| Crystal | Symmetry | Case | Functional | Remark | Shortest Cl–Cu separation, defect charge 0 [Å] | Shortest Cl–Cu separation, defect charge -1 [Å] |
|---|---|---|---|---|---|---|
| Cu2O | Pn-3m | interstitial Cl | DD-RSH-CAM | this charge state isn't settled | 2.25 | 2.37 |